Simulation summary

According to optPBE-vdW, the (010) surface of KAuSe (Cmcm) (12.2 Å film) (remark: doubtful: it includes the strain energy of another functional's geometry) has a surface formation energy of 0.3 J m-2.

According to PET-OMat-S (machine-learned potential), Al2InP2As(10-10) (P6_3mc) (10.4 Å thick) has a surface formation energy of 0.5 J m-2.

At the r2SCAN level, a (0 0 1) slab of CaBi2O4 (calcium bismuth oxide) (C2/m) (6.1 Å thick) shows a surface formation energy of 0.3 J m-2.

According to r2SCAN, the (100) surface of Rb3AuI2 (I4/mmm) (7.6 Å film) has a surface formation energy of 0.2 J m-2.